Calculated properties

At the r²SCAN level, V₂CP MAX phase shows a shear modulus of 164 GPa and a Young's modulus of 400 GPa.